crystal  symmetry  system  method  remark  surface formation energy [J m-2]  experimental value
bcc Fe(1 1 1) slab  -  4.0 Å film  optB88-vdW  doubtful: it includes the strain energy of another functional's geometry  3.07  Fe (Im-3m): mean surface energy = 2.1 J/m² (generally measured just below the melting point)
Al5NiPt2Ru2(1 1 0) slab  P4mm  4.4 Å film  GGA-PBE  -  1.68  -
B2 CoAl  Pm-3m  (110) surface, 10.0 Å film  GGA-PBE  doubtful: it includes the strain energy of another functional's geometry  2.12  -
CrSrO4(0 0 1) slab  P2_1/c  10.3 Å film  PET-MAD-S 1.6 (machine-learned potential)  -  0.39  -
α-LiFeO2-type InLiO2(0 0 1) slab  -  9.3 Å film  SevenNet-l3i5 (machine-learned potential)  -  0.74  -
Cu3Ni(0 1 0) slab  C2/m  3.8 Å film  GGA-PBEsol  -  2.11  -
NiFeB(1 1 0) slab  Fmmm  3.6 Å film  LDA  doubtful: it includes the strain energy of another functional's geometry  3.22  -
chalcopyrite AlCuS2(1 1 0) slab  I-42d  3.7 Å film  GGA-PBEsol  -  0.51  -
KF  Fm-3m  (110) surface, 5.6 Å film  PW91  doubtful: it includes the strain energy of another functional's geometry  0.41  -
Ti3CN2(10-10) slab  P-3m1  5.2 Å film  LDA  doubtful: it includes the strain energy of another functional's geometry  3.53  -
Nb2CO(11-20) slab  P-6m2  9.0 Å film  GGA-PBE  -  2.49  -
GaCuSeTe(0 1 0) slab  Cc  8.3 Å film  RPBE  doubtful: it includes the strain energy of another functional's geometry  0.22  -
Fe2CoNi  P4/mmm  (110) surface, 4.1 Å film  GGA-PBEsol  -  2.25  -
MoWTa(1 0 0) slab  Fmm2  7.9 Å film  r²SCAN  doubtful: it includes the strain energy of another functional's geometry  3.73  -
zinc-blende CdO(1 1 0) slab  -  3.6 Å film  SevenNet-l3i5 (machine-learned potential)  -  0.62  CdO (Fm-3m): mean surface energy = 0.5 J/m² (rough surface enthalpy from heat of dissolution of powder, heat of solution calorimetry)
RuY3(1 0 0) slab  Pnma  10.8 Å film  r2SCAN+rVV10  doubtful: it includes the strain energy of another functional's geometry  1.27  -
NiCoSi4(10-10) slab  R-3m  4.4 Å film  r²SCAN  -  1.91  -
AlGaP2(11-20) slab  R3m  5.8 Å film  LAK  doubtful: it includes the strain energy of another functional's geometry  1.06  -
perovskite ScGdO3(0 0 1) slab  -  10.9 Å film  MACE-MPA-0+D3(BJ) (machine-learned potential)  -  1.76  -
In2CuAu3(1 1 0) slab  P4mm  10.0 Å film  SevenNet-0 (machine-learned potential)  -  0.36  -
Heusler MnCo2Si(1 1 0) slab  Fm-3m  3.9 Å film  GGA-PBEsol  -  2.49  -
2H-GaAs(10-10) slab  -  13.9 Å film  LDA  doubtful: it includes the strain energy of another functional's geometry  0.69  GaAs (zinc-blende, F-43m): surface energy = 0.86 J/m² ((110) face)
CdSiCTe(11-20) slab  P3m1  3.9 Å film  PET-OMat-S (machine-learned potential)  -  0.28  -
Al2NP(11-20) slab  P3m1  3.4 Å film  vdW-DF-C09  doubtful: it includes the strain energy of another functional's geometry  0.82  -